* bixbyite In2O3 [Ia-3], C on O's site next to Hf on In's site: PBE0 (remark: the host may rearrange around C_O–Hf_In(+5); C_O–Hf_In(+5) may not be converged; C_O–Hf_In(+2) has rearranged away from the named sites) ε(5+/2+) − Ev 2.34 eV
* sapphire (aluminum(III) oxide), nearest-neighbor La_Al–Ca_Al pair: DFT-r2SCAN acceptor ionization energy (0/-) 0.99 eV
* RhHf [Pm-3m], (100)-oriented surface, half a plane of Rh termination above Hf: DFT-r2SCAN outward displacement of the outermost Rh atoms relative to the slab centre -0.31 Å
* Na2AuSb [Cmcm], Eu on Na's site, in the growth that favours it most: r²SCAN+rVV10 with HSE06 band edges (remark: further charges may be stable) ΔHf (EF = E_VBM + Eg/2) 0.29 eV